First-principles data

## nickel monosilicide [Pnma, no. 62], random distribution of F on the Si sublattice, defect-to-lattice-site ratio 6.2:100, corresponding to 12% of the silicon positions
PBEsol results
remark: many defects may have changed form on relaxing; a cell changed shape, which a film might not allow
d_min(F–F): 2.50 Å
minimum interatomic distance r_min for F-Si pairs: 2.43 Å
minimum interatomic distance r_min for F-Ni pairs: 1.91 Å
d_min(Si–Si): 2.48 Å
minimum interatomic distance r_min for Si-Ni pairs: 2.15 Å
d_min(Ni–Ni): 2.46 Å